Simulation summary

[HSE06@PBE] SrAl2HfO6 (I-42m): computed bandgap energy = 5.06 eV
[DFT (PBE)] trigonal Au7In3Sn2Bi3 (P3m1): computed bandgap energy = 0.00 eV